Computed values

Compound & Space group & Case & Functional & Remark & Result \\
\hline
NiCo3W3NbGe4 & Pm & - & DFT-HSE06 & - & density of states N(E) averaged over approximately EF ± 0.4 eV 0.360 states/eV per atom; mixing energy relative to NbW3Ni4Ge4 and NbW3Co4Ge4 in the Pm structure 6.868 meV atom⁻¹ \\
Th2Pd2In & P4/mbm & Mg substituting for In, 1 in 6 & DFT-HSE06 & - & density of states N(E) averaged over approximately EF ± 0.4 eV 0.583 states/eV per atom \\
Ag6Sr2Ba & P6/mmm & neutral antisite Ba on the Sr sublattice, 27-atom cell & r2SCAN+D4 & - & density of states N(E) averaged over approximately EF ± 0.4 eV 0.384 states/eV per atom \\
InHf5 & P4/mmm & - & DFT (LDA) & - & density of states N(E) averaged over approximately EF ± 0.4 eV 1.108 states/eV per atom \\
Ni6ZnSn & P-6m2 & - & DFT-PBEsol & - & density of states N(E) averaged over approximately EF ± 0.4 eV 1.134 states/eV per atom; spin polarization around the Fermi energy -18.06 %; largest local magnetic moment (spin contribution) 0.178 Bohr magnetons \\
L12 PtFe3 & Pm-3m & In on the Pt site, 1 in 8 & DFT-HSE06 & doubtful: the cells may be in different spin or electronic states, so their differences needn't come from the stated change & density of states N(E) averaged over approximately EF ± 0.4 eV 0.398 states/eV per atom; spin polarization around the Fermi energy -47.07 %; total spin moment ms of the cell 76.12 Bohr magnetons; largest local magnetic moment (spin contribution) 3.297 Bohr magnetons \\
Ga3BaSi & I4mm & neutral Si vacancy, 45-atom cell & DFT-HSE06 & - & density of states N(E) averaged over approximately EF ± 0.4 eV 0.252 states/eV per atom \\
ZnAgSr2 & P4/mmm & neutral native Ag interstitial, 32-atom cell & r2SCAN+SOC & - & density of states N(E) averaged over approximately EF ± 0.4 eV 0.677 states/eV per atom \\